r2SCAN+rVV10 gives Tl4CeSe4 (C2/m) a formation energy of -0.95 eV per atom.